DFT results

r²SCAN run on amorphous Ga-Zn oxide (Ga:Zn = 2:1), Zn atom (bonded to 4 O; to 5 O without the defect; 2.43 Å from the defect) at interstitial H (charge +1; as a hydroxyl; nearest metals Zn at 2.2 Å, Zn at 2.4 Å, Zn at 2.5 Å, Ga at 2.7 Å and Zn at 2.9 Å) (remark: not checked against measurements; a learned potential made the glass; without the cell's charged background, about 0.2 eV higher per unit of positive charge; with the core hole its sign may differ) finished: initial-state Zn 1s core-level binding energy shift relative to the Zn average in the defect-free film = 0.16 eV, Zn 1s binding energy shift in the initial-state approximation, relative to the same atom without the defect = 0.59 eV
r2SCAN+rVV10 on r2SCAN geometries run on added Cu atom in a-WO3, Fermi energy at midgap (remark: not checked against measurements; a learned potential made the glass) finished: stable charge state q = 2 e
rev-vdW-DF2 run on OOH adsorbed on Ir(111) (remark: this method missed its lab check; some starts fell apart, so it may be short-lived) finished: E_form using H2O gas and H2 gas as references = 3.24 eV
r2SCAN-D4//ωB97X-D3(BJ) run on gas-phase dissociative ionization e⁻ + EtSH → CH3CHSH⁺ + H + 2 e⁻, parent molecule: ethanethiol (remark: not checked against measurements) finished: thermochemical threshold at 0 K = 10.72 eV
rev-vdW-DF2 run on Ir_Pt in free-standing monolayer 1T-PtSe2 (remark: such values missed their lab check) finished: (1+/0) thermodynamic transition level above the valence band edge = -0.25 eV, (1+/0) thermodynamic transition level below the conduction band edge = 1.55 eV, defect level ε(+1/0) with respect to the vacuum level = -6.11 eV, (0/1-) thermodynamic transition level above the valence band edge = 0.52 eV, (0/1-) thermodynamic transition level below the conduction band edge = 0.78 eV, defect level ε(0/-1) with respect to the vacuum level = -5.34 eV
PBEsol + Boltzmann transport run on (110) face of CsCl-type RuAl with an isolated C adatom in each surface cell, slab supercell with a 101 Å² surface area per side (remark: the same calculation in r2SCAN missed its lab check on pure metals) finished: 1 − p, with p the Fuchs specularity parameter (0 for specular reflection) = 0.573, resistivity increase due to surface scattering times film thickness, per surface, for thick films, averaged over the direction of current flow = 6.23 μΩ cm nm, resistivity increase due to surface scattering times film thickness, per surface, for thick films carrying current along [001] = 2.29 μΩ cm nm, resistivity increase due to surface scattering times film thickness, per surface, for thick films carrying current along [1-10] = 10.18 μΩ cm nm, diffuse scattering cross section per defect = 15.5 Å², Δ(ρt)/nd with nd in nm⁻² (clean surface as reference) = 1.68 μΩ cm nm
HSE06 ΔSCF on r2SCAN geometries run on amorphous InGaZnO4 (cooled at 270 K/ps), Ga atom (neighbours O at 1.82, 1.86, 1.88 and 1.90 Å; nearest metal Zn at 3.09 Å), defect-free, quenched sample 8 (remark: not checked against measurements; a learned potential made the glass) finished: Ga 2p XPS binding energy shift vs. the mean over Ga atoms in the defect-free film = 0.08 eV
LDA run on wurtzite GaN doped with 33.3% Sc on the cation sites, stress-free, single Ga32Sc16N48 special quasirandom structure, collective polarization reversal through the hexagonal-BN-like intermediate (remark: not checked against measurements) finished: barrier height for polarization switching = 180.8 meV per formula unit, energy of the polarization-reversed state with respect to the starting state, for a fixed dopant arrangement = 0.6 meV per formula unit
rev-vdW-DF2//r2SCAN+rVV10 run on clean Ru(0001) surface, reaction HfCp(NMe2)3 → Hf(C5H5)(NMe2)2* + NMe2* (HfCp(NMe2)3 = (cyclopentadienyl)tris(dimethylamido)hafnium) at a full inhibitor layer of C6H6 (bound by C6H6 → C6H6*; 2.5 per nm²), 1.57 nm² supercell (remark: not checked against measurements; the inhibitors move aside, over an unknown barrier) finished: reaction energy with the products still adsorbed, referenced to the separated reactants = 1.74 eV
ωB97M-V/SMD//B3LYP-D4 with 12 explicit outer waters run on reaction of [Ni(H2O)6]²⁺ with C4H4NO2⁻ in water to give [Ni(C4H4NO2)(H2O)5]⁺ and H2O, ligand, in any protonation state: succinimidate (remark: this method missed its lab check; the method's mean absolute error on like measurements is 1.8 log units; a structure keeps a stray imaginary mode) finished: log₁₀ K_bind (25 °C) = 6.9, standard free energy of reaction (ΔG°_r, 25 °C) = -39.6 kJ/mol
r2SCAN + T-matrix and Boltzmann transport run on wurtzite AlN [P63mc], Br on N's site, charge +2, no free-carrier scattering, 1e20 defects/cm³, averaged over directions (remark: this method missed its lab check on dopants that give free carriers) finished: lattice thermal conductivity κL at 300 K in the mass-only approximation for defect scattering = 160 W m⁻¹ K⁻¹
scalar-relativistic r2SCAN run on Cu–Sr pair (neutral atoms, isolated), lowest-energy electronic solution found finished: highest occupied orbital eigenvalue εH at 2 Å = -3.03 eV, highest occupied orbital eigenvalue εH at 2.2 Å = -3.09 eV, highest occupied orbital eigenvalue εH at 2.4 Å = -3.17 eV
r2SCAN+rVV10 run on amorphous SiO2 with 4.1 OH per nm², inhibitor layer of butylphosphonic acid (bound by BuPO3H2 + OH* → PC4H10O3* + H2O), 1.45 nm² cell (remark: this method missed its lab check on layers' densities and losses; one patch of a glass that a learned potential made; the reference surface relaxed to a lower form; the slab has a lower form) finished: saturation coverage θ_sat (filled until no sites remain or further molecules gain over 0.6 eV less than the first) = 3.4 molecules per nm²
ωB97M-V without VV10//ωB97X-D3(BJ) run on gaseous ZnMe2(NHMe2), name: (dimethylamine)dimethylzinc (remark: not checked against measurements) finished: static isotropic electronic polarizability α_iso = 13.4 Å^3
rev-vdW-DF2 run on HCO on Mo/N-terminated β-Mo2N(001) finished: Bader charge on the adsorbate (net) = -1.10 e, change in work function due to adsorption of one adsorbate per 1.08 nm² = 0.10 eV, top harmonic vibrational frequency of the adsorbed species = 2830 cm^-1
r2SCAN with HSE06 band edges run on bixbyite In2O3 [Ia-3], interstitial Cl, with the pure elements as reservoirs (remark: a lower state may be missing; not checked against measurements) finished: ΔHf (EF = E_VBM + Eg/2) = 3.30 eV, favoured charge state with the Fermi energy at the middle of the band gap = 1 e
r²SCAN run on wurtzite GaN with Li on 12.5% of the cation sites and Zr on 25% of the cation sites, stress-free, one quasi-random Ga30Zr12Li6N48 cell, single domain (remark: not checked against measurements) finished: second-order elastic constant C11 = 248 GPa, second-order elastic constant C12 = 117 GPa, second-order elastic constant C13 = 103 GPa, second-order elastic constant C33 = 166 GPa, second-order elastic constant C44 = 73 GPa
LDA run on antipolar orthorhombic (Pbca) HfO2 with Al on 6.25% of the cation sites and compensating vacancies on 1.56% of the O sites, clamped to the polar phase's (111) plane at +3% biaxial strain, in its own lowest orientation, one quasi-random Hf30Al2O63 cell (remark: not checked against measurements) finished: relative energy ΔE (vs. monoclinic film) = 46.2 meV per formula unit
DD-PBE0 on HSE06 geometries run on alpha-alumina, Zr atom occupying an Al lattice site, charge -1, spin 1, about C3 symmetry, nucleus: Zr with 6 O at 2.12 to 2.23 Å, part of the defect and with the most spin (remark: hardly checked against measurements for such a metal; much of the isotropic part may be the PAW potential's error; the isotropic part is numerically unsure by about 3 MHz; the orbital term is left out, and may be large; the isotropic part lacks core polarization) finished: ⁹¹Zr Fermi contact term A_iso = 151 MHz
HISS run on missing Si atom near the interface of SiO2 with Si(001) (model 3), depth 3.3 Å in Si (interface 2), site coordinated by 4 Si (remark: one site in one model; the defect moves or rebonds away from this site; a nearby site is lower; a lower state of another sort isn't counted; the same calculation in HSE06 missed its lab check) finished: Fermi energy relative to the Si VBM at which charge states +1 and -2 are equally stable = 1.26 eV
PW6B95-D3(BJ)//ωB97X-D3(BJ) run on gas-phase silylation Ru(C2H5)Cp(CO)2 + Si2H6 → Ru(SiH3)Cp(CO)2 + SiH3CH2CH3 (remark: not checked against measurements; part of the path wasn't followed, so the barrier may be higher) finished: ΔH‡ (298 K, singlet path, vs. separated reactants) = 170.1 kJ/mol
r2SCAN+rVV10 run on single Ru atom on S-deficient freestanding monolayer 1H-WS2, one S atom removed from the top surface, at the top of the penetration barrier finished: z coordinate relative to the sheet's mid-plane = -0.55 Å, QTAIM charge of Ru = 0.00 e, Hirshfeld magnetic moment of Ru = 0.49 Bohr magnetons, total magnetization = 2 Bohr magnetons, nearest-neighbor Ru–W distance = 2.20 Å, nearest-neighbor Ru–S distance = 2.25 Å
rev-vdW-DF2 run on cyclo[CH(SiCl)CHCHCHCH] ring adsorbed on Si-terminated PtSi(011) (b < a < c setting) (remark: this method missed its lab check) finished: formation energy referenced to gas-phase HCl, SiH4, CH4 and H2 = 3.17 eV
LDA run on (Zn, Zr)-codoped w-AlN with Zn on 8.33% and Zr on 8.33% of cation sites, (0001) epitaxial film, +1% biaxial strain, alloy modeled by one Al40Zn4Zr4N48 SQS (remark: the same calculation in HSE06 missed its lab check) finished: calculated energy gap (counting any defect levels) = 2.3 eV